Computed values

formula & symmetry & case & functional & remark & result \\
\hline
Cd4SSeTe2 & Pm & at 1 GPa & Stillinger-Weber (force field) & - & atomic volume 29.3 Å³ per atom \\
HfWN & Cm & +2.25% shear, axes [100] and [001] & DFT-PBE & - & nearest-neighbor distance averaged over all atoms 2.131 Å; smallest first-neighbour distance of tungsten 2.092 Å; distance from W to its farthest first-shell neighbor 2.213 Å \\
NbSF2 & P4/mmm & -1.5% biaxial strain in the (001) plane & revPBE & - & N(E) within ~0.2 eV of E$_{F}$ 0.471 states/eV per atom; avg. Fermi velocity v$_{F}$ 4.921 10⁵ m/s; mean in-plane normal stress in the tension-positive convention -4.255 GPa \\
W$_{3}$Ta$_{3}$PtAg & Pmmm & biaxial ε$_{∥}$ = -0.75%, (001) plane & EAM (force field) & doubtful: it relaxed to a cell whose proportions differ from the given one's by over 8% & strain energy 2.205 meV/atom; mean in-plane normal stress in the tension-positive convention -2.788 GPa \\